Computed values

PBEsol+DMFT predicts that a (110)-oriented Fe₃Ge surface (space group Fm3̄m) (6.0 Å slab) has a highest long-lived on-site d-electron moment in the paramagnetic (PM) phase of 2.359 Bohr magnetons and a largest instantaneous d-electron local moment of 2.625 Bohr magnetons. PBEsol+DMFT gives a substitutional Ga impurity at the Si site (site 2 of 2) in MoSi₃C₄ (space group Pmm2) (Ga doping level: 16.7%) a highest long-lived on-site d-electron moment in the paramagnetic (PM) phase of 0.592 Bohr magnetons and a largest instantaneous d-electron local moment of 1.843 Bohr magnetons.